formula & space group & case & method & result \\
\hline
AuBiS & P1 & with the lattice vectors of CuBiS & optB88-vdW & D(E) averaged from about 0.2 eV below to about 0.2 eV above EF 0.069 states/eV per atom \\
Te3Ti2 & R-3 & biaxially strained by -1.5% in the (10-10) plane & HSE06 & D(E) averaged from about 0.2 eV below to about 0.2 eV above EF 0.437 states/eV per atom; E(ε) − E(0) 4.229 meV/atom; average in-plane stress (tensile positive) -1.877 GPa \\
CoGeMo2 & F-43m & with the lattice vectors of Fe2CoGe & TASK & D(E) averaged from about 0.2 eV below to about 0.2 eV above EF 0.548 states/eV per atom; average vF 3.485 10⁵ m/s; spin polarisation of the electronic states near the Fermi level 69.60 %; largest single-site spin moment (m_max) 0.728 Bohr magnetons \\
Fe4PdPt & F-43m & ε_[001] = +2%, uniaxial & BEEF-vdW & D(E) averaged from about 0.2 eV below to about 0.2 eV above EF 0.712 states/eV per atom; spin polarisation of the electronic states near the Fermi level -5.33 %; largest single-site spin moment (m_max) 2.372 Bohr magnetons \\
Cl6Hf2Li & P-31m & at 1.5 GPa & BLYP & D(E) averaged from about 0.2 eV below to about 0.2 eV above EF 0.877 states/eV per atom \\
Pd3Pt3Y2 & Pmmm & - & r2SCAN & D(E) averaged from about 0.2 eV below to about 0.2 eV above EF 0.629 states/eV per atom \\
FeHSn & Pmma & - & r2SCAN & D(E) averaged from about 0.2 eV below to about 0.2 eV above EF 0.439 states/eV per atom; spin polarisation of the electronic states near the Fermi level -28.67 %; largest single-site spin moment (m_max) 1.984 Bohr magnetons \\
trigonal barium silicide & P-3m1 & ε_[11-20] = +1.6%, uniaxial & HSE06 & D(E) averaged from about 0.2 eV below to about 0.2 eV above EF 0.212 states/eV per atom; average vF 6.697 10⁵ m/s \\